Computed values

Task: estimate the PET-OMAD-S+D3(BJ) (machine-learned potential) result for a 2D sheet of SnZnTe2 [P63mc] (1-layer).
Answer: formation energy -0.01 eV/atom

Q: What does LDA give for IrCo2NiAl4 [R-3m]?
A: The density of states within about 0.4 eV of the Fermi level is 0.528 states/eV per atom, the spin polarisation near the Fermi level is 0.96 % and the largest spin moment on one atom is 0.283 μB.

Q: What does HSE06 give for neutral Mo on the Ta site in Zr2Ta2MoC5 [C2/m] (30-atom supercell)?
A: The density of states within about 0.4 eV of the Fermi level is 0.207 states/eV per atom.

Q: What does SG4 give for TlCdInBr6(11-20) [P312] (10.5 Å thick film)?
A: The ionization energy is 6.81 eV.

Task: estimate the PBEsol result for a (110) film of GaO (about 9 Å thick, with Al for the outermost Ga) (remark: doubtful: a missing or small moment may come from starting with too little spin, or none).
Answer: density of states within about 0.2 eV of the Fermi level 0.478 states/eV per atom

Task: estimate the optPBE-vdW result for ordered Cd0.5Zn0.5Se(100) [Pmn21] (4.1 Å thick film).
Answer: surface energy 0.32 J/m2

Q: What does r2SCAN+SOC give for a neutral Nb vacancy (next to 3 Mo, 6 Nb, 1 Ta and 4 W) in TaNb3W3Mo [R3m] (32-atom cell)?
A: The density of states within about 0.4 eV of the Fermi level is 0.748 states/eV per atom.

Task: estimate the LDA result for CdHg2S3 [Cmc21].
Answer: volume 24.6 Å³/atom

Q: What does PET-OMat-S (machine-learned potential) give for a neutral Mn vacancy (14-fold site) in TiMn12 [C2/m] (Ti-rich environment, 26 atoms per supercell)?
A: The formation energy is 2.51 eV.

Q: What does PBEsol give for neutral C at an interstitial site in Ni2Cu3Al3 [P-62m] (24-atom supercell)?
A: The density of states within about 0.4 eV of the Fermi level is 0.360 states/eV per atom.

Task: estimate the r2SCAN+rVV10 result for a neutral Zn vacancy in ordered Cs2Cd0.5Zn0.5Pb [C2/m] (32-atom supercell).
Answer: net spin moment of the cell 0.000 μB and largest spin moment on one atom 0.000 μB

Q: What does r2SCAN give for GaVO4(001) [C2/m] (18.6 Å thick film)?
A: The surface energy is 0.44 J/m2.

Q: What does LAK give for Hf-site Cd in rock-salt HfN (Cd doping level: 12.5%)?
A: The density of states within about 0.4 eV of the Fermi level is 0.269 states/eV per atom.

Task: estimate the GW (G0W0 from HSE06) result for Si2S3 [R-3].
Answer: calculated band gap 1.51 eV

Q: What does mBEEF give for the (010) surface of MoPt2SiGe2 [Pmc21] (9.3 Å film)?
A: The density of states within about 0.2 eV of the Fermi level is 0.468 states/eV per atom.

Task: estimate the r2SCAN result for CaScAuSe3 [P21/m].
Answer: lattice constant a 7.782 Å, lattice constant b 3.937 Å and lattice constant c 9.240 Å

Q: What does HSE06 give for the (001) surface of HfAuIn [Cmcm] (5.1 Å film)?
A: The density of states within about 0.2 eV of the Fermi level is 0.567 states/eV per atom.

Q: What does HSE06 give for ordered GaP0.25As0.25Sb0.5 [Pmm2]?
A: The calculated widest gap near the Fermi level is 0.730 eV and the calculated gap between filled and empty levels is 0.730 eV.

Task: estimate the PBEsol result for Fe3Co2Pd(110) [P4/mmm] (3.8 Å thick film).
Answer: work function 4.83 eV

Q: What does HLE17 give for MnCr2WO8 [Cmmm]?
A: The density of states within about 0.4 eV of the Fermi level is 0.269 states/eV per atom, the spin polarisation near the Fermi level is 99.87 % and the largest spin moment on one atom is 3.384 μB.

Task: estimate the PBEsol result for PtAgCu2 [R-3m] (remark: without LO-TO splitting).
Answer: highest zone-center phonon frequency 242 cm-1

Task: estimate the PBEsol result for FeNbF6 [Fm-3m].
Answer: density of states within about 0.4 eV of the Fermi level 0.566 states/eV per atom, spin polarisation near the Fermi level -98.69 % and largest spin moment on one atom 3.456 μB

Task: estimate the PBEsol result for Ta-site Na in α-Ta2C [P-3m1] (on 1 of 18 sublattice sites).
Answer: substitution energy 4.68 eV

Task: estimate the HSE06 result for Au7CuAl2(100) [I4/mmm] (4.1 Å thick film).
Answer: density of states within about 0.2 eV of the Fermi level 0.274 states/eV per atom

Q: What does r2SCAN+rVV10 give for Se-site Sb (site 1 of 3) in ordered WS0.5Se1.5 [Pmm2] (on 1 of 12 sublattice sites)?
A: The net spin moment of the cell is 0.938 μB and the largest spin moment on one atom is 0.137 μB.

Q: What does r2SCAN+SOC give for Mg2Pd(101) [I4/mcm] (6.3 Å thick film) (remark: doubtful)?
A: The density of states within about 0.2 eV of the Fermi level is 0.392 states/eV per atom.

Task: estimate the HSE12 result for Ga3Al3PAs5 [P1].
Answer: calculated widest gap near the Fermi level 2.263 eV and calculated gap between filled and empty levels 2.263 eV

Task: estimate the r2SCAN+SOC result for Mo8Ru(110) [I4/mmm] (19.8 Å thick film).
Answer: density of states within about 0.2 eV of the Fermi level 0.933 states/eV per atom

Task: estimate the r2SCAN result for a neutral Si-on-Ge antisite (next to 1 C) in Ge3Si2C [P3m1] (54-atom cell).
Answer: mean outward shift of the defect site's first shell of neighbours -0.044 Å and largest shift of a host atom 0.055 Å

Q: What does r2SCAN give for W substituting for V in Nb6VPd [I4/mmm] (1 in 4)?
A: The density of states within about 0.4 eV of the Fermi level is 0.950 states/eV per atom.

Q: What does HSE06 give for Mg-site Sb in MgVO3 [Cmcm] (Sb doping level: 12.5%)?
A: The calculated gap between filled and empty levels is 1.399 eV, the net spin moment of the cell is 9 μB and the largest spin moment on one atom is 1.441 μB.

Task: estimate the HSE06 result for Mg2ZnO3(100) [Cmc21] (9.8 Å thick film).
Answer: calculated band gap 4.10 eV